Simulation summary

According to r²SCAN, La2Au3Al in Fmmm has an average QTAIM charge of La of 1.59 e, an average QTAIM charge of Au of -1.42 e and an average QTAIM charge of Al of 1.09 e.
According to r²SCAN, Cs2(NO2)(NO3) in Ima2 has an average QTAIM charge of Cs of 0.91 e, an average QTAIM charge of N of 0.67 e and an average QTAIM charge of O of -0.63 e.
According to r²SCAN, Y3Pt3InSn2 in Amm2 has an average QTAIM charge of Y of 1.75 e, an average QTAIM charge of Pt of -1.79 e, an average QTAIM charge of In of 0.07 e and an average QTAIM charge of Sn of 0.02 e.
At the r²SCAN level, hexagonal GaSrPO in P63mc, No. 186 shows an average QTAIM charge of Sr of 1.56 e, an average QTAIM charge of Ga of 1.13 e, an average QTAIM charge of P of -1.26 e and an average QTAIM charge of O of -1.42 e.
At the r²SCAN level, tetragonal Pd9Ti2Mg in P4/mmm, No. 123 shows an average QTAIM charge of Mg of 1.60 e, an average QTAIM charge of Ti of 1.59 e and an average QTAIM charge of Pd of -0.53 e.
At the r²SCAN level, monoclinic FeAcN3 in C2/m, No. 12 shows an average QTAIM charge of Fe of 0.73 e, an average QTAIM charge of Ac of 2.09 e and an average QTAIM charge of N of -0.94 e.
According to r²SCAN, CaRhSn5 in P4/mmm has an average QTAIM charge of Ca of 1.35 e, an average QTAIM charge of Rh of -0.86 e and an average QTAIM charge of Sn of -0.10 e.
According to r²SCAN, orthorhombic GaZn5Y6 in Cmmm, No. 65 has an average QTAIM charge of Y of 1.49 e, an average QTAIM charge of Zn of -1.43 e and an average QTAIM charge of Ga of -1.77 e.
At the r²SCAN level, hexagonal SnRhHf in P-62m, No. 189 shows an average QTAIM charge of Hf of 1.66 e, an average QTAIM charge of Rh of -1.56 e and an average QTAIM charge of Sn of -0.11 e.
According to r²SCAN, orthorhombic AlGa3IrSr in Pmma, No. 51 has an average QTAIM charge of Sr of 1.34 e, an average QTAIM charge of Ir of -2.63 e, an average QTAIM charge of Ga of -0.17 e and an average QTAIM charge of Al of 1.80 e.
According to r²SCAN, monoclinic Sc3Rb2F11 in P21/m, No. 11 has an average QTAIM charge of Rb of 0.92 e, an average QTAIM charge of Sc of 2.26 e and an average QTAIM charge of F of -0.79 e.
At the r²SCAN level, monoclinic Ga3RuCa3 in C2/m, No. 12 shows an average QTAIM charge of Ca of 1.34 e, an average QTAIM charge of Ru of -1.15 e and an average QTAIM charge of Ga of -0.96 e.
According to r²SCAN, orthorhombic Zn5AgBa2 in Cmcm, No. 63 has an average QTAIM charge of Ba of 1.19 e, an average QTAIM charge of Ag of -0.80 e and an average QTAIM charge of Zn of -0.31 e.
According to r²SCAN+U+rVV10, trigonal CrMgRbCl6 in P312, No. 149 has an average QTAIM charge of Rb of 0.89 e, an average QTAIM charge of Mg of 1.74 e, an average QTAIM charge of Cr of 1.68 e and an average QTAIM charge of Cl of -0.72 e.
At the r²SCAN level, V2Ni9Si in P4/mmm shows an average QTAIM charge of V of 1.15 e, an average QTAIM charge of Ni of -0.30 e and an average QTAIM charge of Si of 0.35 e.
According to r²SCAN, orthorhombic In2La5 in Ibam, No. 72 has an average QTAIM charge of La of 0.73 e and an average QTAIM charge of In of -1.82 e.